r2SCAN+rVV10 + harmonic transition-state theory on rescaled rev-vdW-DF2 geometries and vibrations predicts that outward diffusion of O at the W(100) surface (1.2 O atoms/nm², from its most stable site 2.15 to 4.3 Å deep to that up to 2.15 Å deep) (remark: the same calculation in rev-vdW-DF2 missed its lab check) has a log₁₀[k(200 °C)/s⁻¹] of 11.7, a log₁₀[k(300 °C)/s⁻¹] of 11.9 and a log₁₀[k(400 °C)/s⁻¹] of 12.1.

HSE06 ΔSCF on r2SCAN+rVV10 geometries gives a C atom (in a molecule with no bond to the surface; bonded to 4 C) of intact adsorbed dicobalt hexacarbonyl tert-butylacetylene on β-Si₃N₄(0001) termination carrying 6.0 NH₂ + 6.0 NH per nm² (θ = 0.67 nm⁻²) (remark: its lab check passed, but had no case like this) a binding energy E_b of the carbon 1s level with respect to the vacuum level of the surface without adsorbates (calibrated to one measured line) of 290.28 eV.

DFT (r2SCAN) predicts that substitutional silicon on the gallium site neighboring a gallium-site vacancy in zinc-blende GaAs [F4̄3m] (q = 0, point group Cs) (remark: the ground state's spin is unsure) has a mean Si–As distance over 4 neighbors of the defect Si atom in a 64-site cell with one k-point of 2.400 Å and a net spin magnetic moment of 2 μ_B.

optB88-vdW//rev-vdW-DF2 gives the reaction SiF2I2* → SiF2I* + I* on Si-terminated ZrSi2(021) (axes c < a < b) (remark: the same calculation in rev-vdW-DF2 missed its lab check; the saddle has no imaginary mode on a rigid slab; the saddle is mainly another motion than the bond's breaking) an activation energy from the adsorbed reactant of 0.04 eV and an E_a,app (from the gas-phase reactant) of -0.64 eV.

PBEsol on rescaled r2SCAN geometries predicts that N at a vacancy trap on the Ti sublattice of cubic RuTi [Pm3̄m] (N neighbors: 1 Ru + 4 Ti, one Ru relocated (Ru site → Ti site), incl. vacancy formation energy, μ(N) from N₂(g), μ(Ti) from elemental Ti) (remark: not checked against measurements) has an energy of solution ΔE_sol (ZPE not included) of 2.81 eV and an energy of dissolution (r2SCAN ZPVE included) of 2.84 eV.

PBE0-D3(BJ)//ωB97X-D3(BJ) gives the gas-phase dissociative ionization e⁻ + RuH(hfac)(CO)2 → Ru(hfac)(CO)2 + H⁺ + 2 e⁻ (hfac: hexafluoroacetylacetonato) (remark: not checked against measurements) an E_th (thermochemical, 0 K) of 16.36 eV.

DFT (r2SCAN) predicts that substitutional aluminum on the yttrium site neighboring substitutional germanium on the yttrium site in cubic Y₂O₃ (charge +1, C1 symmetry, local vibrational mode: the only one found about its light atoms, mostly of atoms other than the defect's Al) (remark: its lab check passed, but had no case like this; may lie within the host's longitudinal optical band) has a harmonic frequency of 637 cm⁻¹.

hybrid DFT (HSE06) predicts that an oxygen divacancy in monoclinic HfO₂ [P2₁/c] (on O bonded to 4 Hf at 2.20 Å on average and O bonded to 4 Hf at 2.20 Å on average, magnetization 0 μB per cell at charge -2 and 1 μB per cell at charge -3) (remark: the spin is unsure; such values missed their lab check) has a relaxation energy in charge state -2, from the equilibrium geometry of charge state -3 of 0.55 eV, a dimensionless Huang–Rhys coupling constant S for the defect relaxing in charge state -2 from its charge -3 geometry of 13, a 1D effective phonon energy ħΩ, charge -2, -2/-3 CCD of 29 meV, a relaxation energy in charge state -3, from the equilibrium geometry of charge state -2 of 0.51 eV, a dimensionless Huang–Rhys coupling constant S for the defect relaxing in charge state -3 from its charge -2 geometry of 11 and a 1D effective phonon energy ħΩ, charge -3, -2/-3 CCD of 28 meV.

DFT (r2SCAN) predicts that a Ga atom (bonded to 4 O; 2.15 Å from the defect) at an O vacancy with one H 2.6 Å away (charge -1; as H on metal; the missing O was bonded to 2 In and 1 Ga; the metals nearest to the vacant site are In at 1.4 Å, In at 1.9 Å, Ga at 2.2 Å, In at 3.4 Å and In at 3.4 Å) in amorphous In-Ga oxide (In:Ga = 2:1) (remark: not checked against measurements; a learned potential made the glass; metals trap two of the electrons, and in HSE06 such forms are almost never as stable as charge +1; without the cell's charged background, about 0.2 eV higher per unit of positive charge; with the core hole its sign may differ) has an initial-state Ga 1s core-level binding energy shift relative to the Ga average in the defect-free film of -0.03 eV and a Ga 1s binding energy shift without final-state effects, relative to the same atom in the absence of the defect of 0.32 eV.

DFT (r2SCAN) gives vacancy-mediated zirconium diffusion in cubic RhAl [Pm3̄m] (on the Al sublattice, in a pair with one Al vacancy) a net Bader charge of the Zr atom in the transition state of 1.70 e, a magnetic moment of Zr at the transition state of 0 μ_B, a defect relaxation volume in the saddle-point configuration of 7.9 Å^3 and a d_min(Zr-Rh) at the TS of 2.43 Å.

DFT (PBEsol) predicts that boron hopping between interstitial positions in hexagonal La₂O₃ [P3̄m1] (path: the lowest for long-range travel within one plane, charge -1) (remark: a change of spin could lower the barrier; a rival form or path lies close; not checked against measurements) has an activation volume for migration (positive when the barrier increases with pressure) of -14.1 Å^3.

r2SCAN molecular dynamics predicts that the recoil ejection of O from the surface of clean Ru(101̄0) surface after addition of 1.1 O/nm² (outermost surface O, 3-fold coordinated to Ru, kicked straight out along the normal, lateral cell area 0.92 nm², 0 K) (remark: not checked against measurements; r2SCAN probably overstates the slab's magnetism) has an estimated final outward KE of ejected O following a recoil of 6.261 eV of 0.09 eV and an estimated final outward KE of ejected O following a recoil of 8.262 eV of 2.33 eV.

r2SCAN+rVV10 predicts that a shorted capacitor of wurtzite ZnO (0001) between N-ended MoN(0001) electrodes (8 cation planes thick, NiAs-type MoN strained to fit the film, abrupt single-domain model) (remark: not checked against measurements; an electrode reconstructed; carriers spilled into the film in r2SCAN+rVV10, so barriers and fields reflect a pinned band edge, not the interface) has a film-center-to-bulk ratio of out-of-plane polarization of 97 %.

r2SCAN+rVV10 gives the reaction Si-N + H2S → Si-SH + H-N of one molecule with one Si-N bond in amorphous phase of Si₂N₂O (at the TS of a bond of 1.75 Å taken as typical, attacked Si having 1 O and 3 N neighbours, leaving N having 3 Si neighbours at 87° and 134° from the bond) (remark: a learned potential made the glass; the attacked bond doesn't fully break) an imaginary wavenumber ν̃‡ with the spectator glass atoms fixed of 1359 cm⁻¹, a distance between the attacked Si and the leaving N of 1.85 Å, a Si(attacked)–S(molecule) distance of 2.32 Å, a d(S_molecule–H_transferred) of 1.72 Å and a r(leaving N···transferred H) of 1.45 Å.

HSE06 on r2SCAN geometries gives an In atom (with a share of the trapped electrons; neighbours O at 2.17, 2.19, 2.26, 2.29 and 2.35 Å; nearest metal In at 2.95 Å; 2.68 Å from the defect) at interstitial H (charge -1; as a hydroxyl; nearest metals Ga at 2.4 Å, Ga at 2.5 Å, Zn at 2.5 Å, In at 2.7 Å and In at 2.7 Å) in amorphous In-Ga-Zn oxide (In:Ga:Zn = 3:2:1) (remark: such values missed their lab check, which had only other elements; a learned potential made the glass; it may ionize in a larger cell; metals trap two of the electrons, and in HSE06 such forms are almost never as stable as charge +1) a ¹¹⁵In NMR quadrupolar coupling parameter C_Q of 145 MHz and an electric field gradient asymmetry parameter of 0.12.

DFT (r2SCAN) gives a Ga atom (bonded to 4 O; 3.54 Å from the defect) at an O vacancy (charge 0; the missing O was bonded to 1 Ga and 2 Zn; nearest metals Ga at 1.4 Å, Zn at 1.5 Å, Zn at 2.1 Å, Zn at 3.1 Å and In at 3.5 Å) in amorphous 2:1:3 indium-gallium-zinc oxide (remark: such values missed their lab check; a learned potential made the glass) a C_Q (e²qQ/h) of ⁷¹Ga of 7.0 MHz and an electric field gradient asymmetry parameter of 0.58.

HSE06 ΔSCF on r2SCAN+rVV10 geometries gives a C atom (bonded to 3 H and C; one of 8 alike) of intact adsorbed Hf(OiPr)4 on amorphous Al₂O₃ with 7.2 OH groups/nm² (θ = 0.45 nm⁻²) (remark: its lab check passed, but had no case like this; one small patch, and a learned potential made the glass; the surface is metastable, as it has a lower form) a binding energy E_b of the carbon 1s level with respect to the vacuum level of the surface without adsorbates (calibrated to one measured line) of 289.47 eV.

r2SCAN with a full core hole gives an O atom (neighbours Ga at 1.84 Å (which has 4 O), Ga at 1.93 Å (6 O), Ga at 1.93 Å (5 O); 3.26 Å from the defect) at an O vacancy (charge 0; the missing O was bonded to 1 In and 3 Ga; nearest metals Ga at 1.3 Å, In at 2.2 Å, Ga at 2.4 Å, Ga at 3.0 Å and In at 3.5 Å) in amorphous In-Ga oxide (In:Ga = 1:5) (remark: such values missed their lab check; a learned potential made the glass) an O K-edge XAS onset shift vs. the same atom in the defect-free structure of -0.31 eV and an O K-edge XAS centroid shift vs. the same atom in the defect-free structure of 0.43 eV.

DFT (r2SCAN) predicts that an In atom (neighbours O at 2.08, 2.14, 2.14, 2.19, 2.26 and 2.33 Å; nearest metal Zn at 3.04 Å; 3.87 Å from the defect) at an O vacancy with one H 3.1 Å away (charge 0; as H on metal; the missing O was bonded to 3 In and 1 Zn; the metals nearest to the vacant site are In at 1.8 Å, In at 2.2 Å, In at 2.2 Å, In at 3.4 Å and In at 3.5 Å) in amorphous indium zinc oxide with an atomic In:Zn ratio of 2:1 (remark: not checked against measurements; a learned potential made the glass; the structure isn't a minimum in HSE06; this method's Ga and In couplings were 30 to 70% too small in two measured radicals; the isotropic part lacks core polarization; this form is never the stable one in HSE06) has an isotropic hyperfine parameter a for In-115 of -32.1 MHz, a ¹¹⁵In hyperfine coupling tensor principal component (smallest in magnitude) of -31.7 MHz, a principal ¹¹⁵In hyperfine coupling constant of intermediate magnitude of -31.9 MHz and a principal ¹¹⁵In hyperfine coupling constant of greatest magnitude of -32.6 MHz.

LAK on r2SCAN geometries predicts that an O atom (bonded to 1 In and 2 Ga; 3.73 Å from the defect) at an O vacancy (charge 0; the missing O was bonded to 2 In and 2 Ga; nearest metals Ga at 1.5 Å, In at 1.8 Å, In at 2.2 Å, Ga at 2.5 Å and Ga at 3.7 Å) in amorphous indium gallium oxide with an atomic In:Ga ratio of 1:2 (remark: such values missed their lab check; a learned potential made the glass) has a C_Q(¹⁷O) of 4.99 MHz.

rev-vdW-DF2 gives interstitial F in the subsurface of Si-terminated tetragonal WSi₂(112) (9.7 F/nm² adlayer (8 per cell), weakest-bound atom placed in its most stable position at most 2.15 Å beneath the surface, all others adsorbed) (remark: this method missed its lab check on pure metals; a host atom moved far off its site; metastable, as a structure with a displaced host atom lies lower; reference state: metastable, as a structure with another adatom moved lies lower) an energy referenced to fluorine adsorbed on the surface of 2.83 eV.

r2SCAN on HSE06 geometries predicts that substitutional hafnium on the silicon site neighboring substitutional zirconium on the silicon site in alpha-quartz SiO₂ (charge -1, spin 1/2, about C1 symmetry, nucleus: O with 1 Hf at 1.92 Å and 1 Zr at 1.98 Å, 1.98 Å from the atom with the most spin) (remark: a lower, rearranged state exists; the sign means little, as η is near 1) has a ¹⁷O C_Q of 1.40 MHz.

r2SCAN-D4//ωB97X-D3(BJ) gives the gas-phase dissociative electron attachment e⁻ + Cr(CO)4(NMe3) → Cr(CO)3(NMe3)⁻ + CO (remark: not checked against measurements; the double hybrid and the other functionals disagree) an E_th (thermochemical, 0 K) of 0.89 eV.

DFT (r2SCAN) predicts that an O vacancy capturing one H in amorphous In-W-O (In:W = 14:1) (remark: a learned potential made the glass; not checked against measurements; the RPA puts such levels lower in energy; single trapped electrons weren't searched, and may be lower in hybrids; some of its traps are shallow in r2SCAN, and may ionise in a larger cell; leaves out sites that trap nothing; at some sites another trap is over 1 eV lower) has a σ of ε(+1/-1) over sites of 0.30 eV and a σ of ε(+1/-1) over sites, after any downhill hop at each charge of 0.26 eV.

DFT (r2SCAN) gives C substituting for Si close to the interface of SiO₂ with the polar 4H-SiC surfaces (interface 1, 4H-SiC (0001) (Si face)/amorphous SiO₂, d = 4.9 Å into the SiO₂, site bonded to 4 O atoms) (remark: one site in one model; shallow levels aren't counted) a thermodynamically stable charge state over the entire 4H-SiC band gap of 0.00 e.

r2SCAN+rVV10 gives the reaction Mg-O + NH3 → Mg-NH2 + H-O of one molecule with one Mg-O bond in amorphous phase of CaMgSi₂O₆ (at one 1.96 Å bond picked as typical, with the attacked Mg bonded to 4 O, and the leaving O to 1 Si, 1 Mg and 1 Ca at angles of 104° and 127° to the bond, in the product) (remark: a learned potential made the glass; other bonds change too; the attacked bond doesn't fully break) a distance between the attacked Mg and the leaving O of 2.11 Å, a Mg(attacked)–N(molecule) distance of 2.09 Å, a d(N_molecule–H_transferred) of 2.77 Å and a r(leaving O···transferred H) of 1.01 Å.

HISS predicts that substitutional boron on the silicon site neighboring substitutional magnesium on the silicon site in 4H-SiC (Si_k–Si_k site pair, M(q = +1) = 2 μ_B, M(q = 0) = 3 μ_B) (remark: the spin is unsure; a lower electronic state was found; the carrier changes its orbital on the way; from an extrapolated curve; such barriers missed their lab check, and real ones can be far lower) has a classical hole capture barrier at charge 0 from the configuration coordinate diagram of 0.11 eV.

PBEsol at r2SCAN's lattice predicts that substitutional aluminum on the zinc site neighboring an interstitial hydrogen atom in sphalerite (ZnS) (charge 0, C3v symmetry, local vibrational mode: the 2nd highest of 5, a bend or wag of H across its bond to Al, 2-fold degenerate) has a harmonic frequency calculated in the 64-atom host supercell with one k-point of 853 cm⁻¹.

hybrid DFT (HSE06) gives boron replacing a dangling-bond silicon atom back-bonded to three silicon atoms close to the Si(001)–HfO₂ interface (at a depth of 0.7 Å in Si, measured from interface 2 between its lower (001) face and HfO₂) (remark: one site in one model; shallow levels aren't counted) a stable charge state at the Si VBM of 0.00 e and a thermodynamically stable charge state for E_F at the Si CBM of -1 e.

DFT (r2SCAN) predicts that a Ga atom (bonded to 5 O; to 4 O without the defect; 3.65 Å from the defect) at interstitial H (charge -1; as H on metal; nearest metals Ga at 1.5 Å, Zn at 2.0 Å, Ga at 3.0 Å, Ga at 3.3 Å and Ga at 3.3 Å) in amorphous gallium zinc oxide with an atomic Ga:Zn ratio of 5:1 (remark: not checked against measurements; a learned potential made the glass; usually not the lowest form at this charge; includes a lasting rearrangement of the glass; without the cell's charged background, about 0.2 eV higher per unit of positive charge; with the core hole its sign may differ) has an initial-state Ga 1s core-level binding energy shift relative to the Ga average in the defect-free film of -0.03 eV and a Ga 1s binding energy shift without final-state effects, relative to the same atom in the absence of the defect of 0.10 eV.

PBEsol ΔSCF on r2SCAN+rVV10 geometries predicts that a C atom (bonded to H and 2 O, and to O of the surface) of intact adsorbed HCOOH on hydroxyl-terminated bixbyite In₂O₃(111) with 3.4 bridging OH groups per square nanometer (θ = 0.56 nm⁻²) (remark: at best metastable, as a reacted form is lower) has a binding energy E_b of the carbon 1s level with respect to the vacuum level of the surface without adsorbates (calibrated to one measured line) of 292.83 eV.

ωB97M-V//r2SCAN+rVV10 gives the ligand transfer F* + SiBr4 → Br* + SiFBr3, which hands Br to a top In atom (originally bonded to 6 F) on (011̄2) InF₃ surface (1.17 nm² surface cell) (remark: r2SCAN+rVV10 missed its lab check on barriers; a more strongly bound state lies off this path) an overall activation energy with desorption included, taken as the largest climb from any state to a later one of 0.28 eV.